Simulation summary

Al2O3 with a Zr3W metal gate by r2SCAN with HSE06 band edges (remark: a learned potential made the glass; doubtful) -> Φ_Bp 4.842 eV